SOGGA gives TiZn2Si [P4/mmm, #123] (under biaxial strain of +1% in the (001) plane) (remark: without LO-TO splitting) a highest Γ-point phonon frequency of 336 cm-1.